Calculated properties

| Formula | Space group | Functional | Result |
|---|---|---|---|
| Cu(H2PO2)2 | P21/c | r²SCAN+rVV10 shifted to the HSE06 gap | RI at 589 nm (47° from the c axis) 1.66; index of refraction along b at a wavelength of 589 nm 1.68; index of refraction at 39° to the a-axis for a wavelength of 589 nm 1.73 |
| cubic AlRhLi₂ | F4̄3m | r2SCAN meta-GGA | real permittivity ε′ at 633 nm -12; ε″(633 nm) 15 |
| orthorhombic Ta₅Zr | Cmmm | r2SCAN meta-GGA | DOS at EF 1.40 per eV per atom |
| Ti2Pd2GaBi | I-42d | r2SCAN meta-GGA | elastic stiffness constant C11 166 GPa; elastic stiffness constant C12 104 GPa; elastic stiffness constant C13 101 GPa; elastic stiffness constant C33 166 GPa; elastic stiffness constant C44 57.1 GPa; elastic stiffness constant C66 56.7 GPa |
| monoclinic chromium(II) phosphate (Cr₃(PO₄)₂) | P2₁/c | r²SCAN+U | 3d orbital population per Cr atom (occupied states) 4.4; centroid of the occupied Cr 3d PDOS (E_VBM = 0) -1.75 eV; 3p orbital population per P atom (occupied states) 1.1; centroid of the occupied P 3p PDOS (E_VBM = 0) -7.82 eV; 2p orbital population per O atom (occupied states) 5.1; centroid of the occupied O 2p PDOS (E_VBM = 0) -5.63 eV |
| monoclinic Sc₄Si₂C | C2/m | HSE06 hybrid DFT | calculated band gap 0.00 eV |
| tetragonal ZrSrN₂ | I4̄2d | r2SCAN meta-GGA | me* (∥ ab) 0.62 m_0; electron effective mass along c 0.46 m_0 |
| hexagonal MnRaH₉ | P6₃/mmc | r2SCAN meta-GGA | me* (∥ ab) 2.4 m_0; electron effective mass along c 0.65 m_0 |
| orthorhombic Nb₃Ti₃Si₄ | Amm2 | r2SCAN meta-GGA | plasma energy 2.81 eV; Fermi velocity vF (rms) 3.85 ×10⁵ m/s; figure of merit ρ0λ 25.1 ×10⁻¹⁶ Ω m²; ωp,min 2.28 eV; max. plasma freq. 3.62 eV; electrical resistivity times electron mean free path (ρ·λ) for transport along the best axis 15.6 ×10⁻¹⁶ Ω m² |
| Tl5SbSe4 | C2/m | HSE06 hybrid DFT | calculated band gap 0.46 eV |
| MgWFe4 | F-43m | r2SCAN meta-GGA | magnetic polarization J 1.16 T; Fermi-level spin polarization 26 % |
| tetragonal Co₅Ti₄Sc | P4/mmm | r2SCAN meta-GGA | magnetization M 0.38 μB/atom |